Simulation summary

| compound | theory | d_min(Ti–N), adsorbate Ti to surface N [Å] | shortest bond from adsorbate Ti to surface Ti [Å] | d_min(C–Ti), adsorbate C to surface Ti [Å] | length of the longest Ti-C bond within the adsorbed species [Å] | largest C-C bond length inside the adsorbate [Å] |
|---|---|---|---|---|---|---|
| Ti(cyclo[CCHCHCHCHCH]) adsorbed on N/Ti-terminated TiN(100) | rev-vdW-DF2 | 1.97 | 2.92 | 2.18 | 2.37 | 1.46 |